Computed values

[r2SCAN+rVV10] Ru(0001), with a quarter layer of O in hcp hollows (2×2), surface Ru atom (bonded to 9 Ru, and to O of the adsorbate; 1.2 Å below the adsorbate-free surface's top heavy atom) beside intact adsorbed (3-aminopropyl)triethoxysilane, coverage 0.57 per nm²: min. Ru-Ru bond distance = 2.58 Å, max. Ru-Ru bond distance = 2.72 Å, Ru(surface)-O(adsorbate) bond distance = 2.42 Å